Q: What does mBJ give for a substitutional copper impurity at the magnesium site in α-MgH$_2$ (P4$_2$/mnm, #136) (1-in-16 replacement)?
A: The net magnetic moment of the simulation cell (spin only) is 1 μ_B and the largest on-site spin moment is 0.561 μ_B.